Formula; System; Functional; Remark; log10 of the Co(0001)/SiOCH uptake rate ratio at 250 °C; log10 of the Co(0001)/SiOCH uptake rate ratio at 350 °C
bare Co(0001) vs. methylated a-SiO₂ as a SiOCH model (2.8 nm⁻² Si-CH₃, 1.4 nm⁻² OH); "initial uptake of tricarbonyl(trimethylenemethane)ruthenium after the inhibitor bis(dimethylamino)dimethylsilane (100 Pa; a full layer wherever it stays), at 10 Pa precursor"; transition-state theory on rev-vdW-DF2//r2SCAN+rVV10 (no better than guessing on published processes); "this method missed its lab check on sticking probabilities; first steps on ideal surfaces, not a film's selectivity; one patch of a glass that a learned potential made; the slab may have a lower form; this approach missed its lab check on selectivity; uptake on Co(0001) may be too high; uptake on SiOCH may be too high"; 19.1; 16.7